Simulation summary

rev-vdW-DF2//r2SCAN+rVV10 predicts that the etch step (*Si)3Si• + CH2F2(g) → (*Si)3SiF + CH2F(g) (the dangling bond taking F from CH2F2) on Si(111):F with one F per top Si (A = 1.15 nm² per surface cell) (remark: r2SCAN+rVV10 missed its lab check on barriers; its electronic state is in doubt; semilocal DFT tends to lower or remove radicals' barriers) has an activation energy Ea, referenced to the adsorbed state of 0.53 eV, a saddle-point energy relative to the separated reactants of 0.31 eV, a reverse barrier from the adsorbed products of 0.88 eV and an overall barrier height with desorption, max(Ej − Ei) for state j after state i of 0.53 eV.